Compound, Space group, Case, Functional, Remark, Principal ²⁹Si hyperfine value (smallest in size) [MHz], Principal ²⁹Si hyperfine value (middle in size) [MHz], Principal ²⁹Si hyperfine value (largest in size) [MHz]
diamond cubic silicon, -, "Nb_i, charge +1, spin 1, about C3v symmetry, nucleus: Si with 4 Si at 2.35 to 2.36 Å, 5.95 Å from the atom with the most spin, mean of 6 alike", HSE06, sensitive to the k-mesh; the isotropic part lacks core polarization, -2.92, -2.98, -4.36
4H-silicon carbide, "P63mc, No. 186", "Ge_Si-H_i, 4H polytype, charge 0, spin 1/2, on the quasi-cubic site of Si, about Cs symmetry, nucleus: Si with 4 C at 1.88 to 1.89 Å, 3.95 Å from the atom with the most spin", HSE06, this charge is never the stable one; the isotropic part lacks core polarization, -21.6, -21.8, -32.9